{"formula": "C", "sg": "Fd-3m", "case": "substitutional lithium impurity, charge 0, spin 3/2, about C3v symmetry, nucleus: C with 4 C at 1.53 to 1.55 Å, 2.33 Å from the atom with the most spin, mean of 3 alike", "xc": "r2SCAN on HSE06 geometries", "remark": "in a test radical the isotropic part was over 25% off the all-electron value", "isotropic ¹³C hyperfine coupling constant [MHz]": 12.4, "¹³C anisotropic hyperfine parameter b (A∥ = a + 2b) [MHz]": 2.15}